First-principles data

compound  method  remark  segregation energy of the defect from the WSi<sub>2</sub> lattice interior (negative = trapped at the boundary) [eV]
diffusion of the pair of substitutional Ti and a vacancy on Si sites along the (112)[1-10] symmetric tilt grain boundary in C11b WSi2  RPBE  not checked against measurements  -1.92